DFT results

| Formula | Symmetry | System | Theory | Ionization potential [eV] |
|---|---|---|---|---|
| K<sub>4</sub>ThO<sub>4</sub>(010) surface | C2/m, #12 | 7.5 Å slab | r2SCAN | 2.73 |
| PbGeTeO<sub>6</sub>(11-20) surface | P312, #149 | 5.1 Å slab | r2SCAN | 6.85 |
| KGeF<sub>3</sub>(010) surface | P2<sub>1</sub>/m, #11 | 11.2 Å slab | sX-LDA | 6.84 |
| SrLaAsS | R3m | (11-20) surface, 6.5 Å film | r2SCAN | 3.51 |
| BeZn<sub>3</sub>Se<sub>4</sub>(100) surface | I-42m, #121 | 13.8 Å slab | WC | 5.89 |
| Cu<sub>2</sub>TeCl<sub>6</sub> | R-3, #148 | isolated sheet, 2-layer | mBEEF | 6.19 |
| Ga<sub>5</sub>P<sub>2</sub>As<sub>2</sub>Sb(100) surface | C2, #5 | 8.9 Å slab | HSE06 | 4.97 |
| CsClF<sub>2</sub>(010) surface | Pnnm, #58 | 7.6 Å slab | r2SCAN+D3(BJ)-ATM | 7.32 |
| TeSe<sub>2</sub> | C2/m, #12 | isolated sheet, 2-layer | rVV10 | 5.16 |
| PbPo | Fm-3m | (001) surface, 6.6 Å film | HSE06 | 4.61 |
| CsPdCl<sub>3</sub>(010) surface | Ibam, #72 | 13.6 Å slab | LDA | 5.64 |
| InGa<sub>4</sub>PSb<sub>4</sub>(11-20) surface | R3m, #160 | 6.4 Å slab | BLYP | 4.36 |